Calculated properties

compound  symmetry  system  method  shear modulus [GPa]  Young's modulus [GPa]  lab value
Pb2HfMoO6  No. 2  -  r²SCAN+U  77  200  -
LiI  No. 62  -  GGA-PBE  3.9  10  LiI (NaCl structure, Fm-3m): Young's modulus 27.45 GPa (polycrystal, 298 K, Voigt-Reuss-Hill average of single-crystal constants, from single-crystal elastic constants); LiI (rock salt, Fm-3m): shear modulus 10.89 GPa (single crystal, 295 K, Hill average of single-crystal constants, ultrasonic pulse)
TlSbSe2  No. 166  -  r²SCAN  23  58  -
TmNiBeSi  No. 36  -  GGA-PBE  60  153  -
LiTi2Si2  No. 127  -  r²SCAN  86  205  -
Ce2OsIr3  No. 194  -  GGA-PBE  59.3  162  -
Al2WO6  No. 162  -  r²SCAN  185  452  -
SrAu2GeSe4  I222  -  r²SCAN+rVV10  9.9  26.9  -
Re5Os2B4  R-3m  -  r²SCAN  207  525  -
Ir3HgB2  No. 191  -  r²SCAN  91  243  -
ThAsTe  No. 129  no spin  r²SCAN+rVV10  38.9  101  -
YAu2Cd  No. 225  -  r²SCAN  21  58  -
Heusler Ru2TiSn  -  -  r²SCAN  123  312  -
Pt2ZrS4  I41/a  -  r²SCAN  41  111  -
Sr3EuO4  No. 65  -  r²SCAN  61.7  152  -
Na2LiRu2P2  No. 139  -  r²SCAN  32  76  -